First-principles data

La8Ge3PTe4 (R-3m, #166)
functional: r2SCAN+rVV10
unscreened free-carrier plasma energy ħω_p: 2.34 eV
unscreened plasma energy (minimum over polarisation directions): 2.25 eV
lowest plasmon frequency: 0.59 eV
above-plasmon transparency window width: 0.02 eV
solar-weighted absorptance of an optically thick sample: 66 %
visible transmittance T_vis at a film thickness of 10 nm: 48 %

HgRuBr6 (C2/m, #12)
functional: r2SCAN+rVV10
[101] hole mass: 0.57 m_e
effective hole mass parallel to b: 1.6 m_e
effective mass of holes at an angle of 2° to [10−1]: 13 m_e

Ta2Ru3Sn2 (R3m, #160)
functional: DFT (r2SCAN)
energy separation between the two highest valence bands: 0.00 eV

CrRh5Pt2 (I4/mmm)
functional: DFT (r2SCAN)
Im ε_inter at ħω = 0.5 eV: 165
Im ε_inter at ħω = 0.75 eV: 87
Im ε_inter at ħω = 1 eV: 64
Im ε_inter at ħω = 1.25 eV: 59
Im ε_inter at ħω = 1.5 eV: 45
Im ε_inter at ħω = 2 eV: 34

BaBi15Ti12O48 (P1, #1)
functional: DFT (r2SCAN)
m*_DOS (electrons): 5.0 m_e
300 K effective density of conduction-band states N_C: 2.8e+20 cm⁻³
gap to the next-higher conduction band in the same spin channel: 2.34 eV
effective mass of a hole (m*_h): 3.0 m_e
DOS effective mass m*_DOS (holes): 2.9 m_e
300 K effective density of valence-band states N_V: 1.2e+20 cm⁻³

K2TlCdCl5 (Immm, #71)
functional: r2SCAN+rVV10
average partial charge on potassium by Bader partitioning: 0.86 e
average partial charge on thallium by Bader partitioning: 0.81 e
average partial charge on cadmium by Bader partitioning: 1.21 e
average partial charge on chlorine by Bader partitioning: -0.75 e

C15H10F3N5O2 (P-1)
functional: r2SCAN+rVV10
average Bader volume of C: 9.5 Å3
average Bader volume of H: 5.6 Å3
average Bader volume of O: 16.2 Å3
average Bader volume of N: 12.7 Å3
average Bader volume of F: 14.9 Å3

C11H10Cl2N4OZn (Fdd2)
functional: r2SCAN+rVV10
second-order elastic constant C11: 24.4 GPa
second-order elastic constant C12: 7.3 GPa
second-order elastic constant C13: 14.7 GPa
second-order elastic constant C22: 20.6 GPa
second-order elastic constant C23: 13.2 GPa
second-order elastic constant C33: 36.3 GPa

SrCa3Se4 (P4/mmm)
functional: r2SCAN+rVV10
principal EFG component V_zz at the Sr site: 1.93 ×10²¹ V/m²
asymmetry parameter η of the Sr EFG tensor: 0.00
unsigned quadrupole coupling constant (QCC) of Sr: 14.2 MHz
highest nuclear quadrupole resonance frequency of strontium: 2.37 MHz

CsAg2TaTe4 (Ama2)
functional: r2SCAN+rVV10
Te 5s electron count per atom (filled states): 1.8
occupied Te 5s band centre relative to the VBM: -10.99 eV
Te 5p electron count per atom (filled states): 4.6
occupied Te 5p band centre relative to the VBM: -2.32 eV

Sr2PN3 (Cmcm, #63)
functional: DFT (r2SCAN)
second-order elastic constant C44: 90.8 GPa
second-order elastic constant C55: 60.1 GPa
second-order elastic constant C66: 33.5 GPa

Mn3Co4Al (I4/mmm, #139)
functional: DFT (r2SCAN)
incompressibility: 202 GPa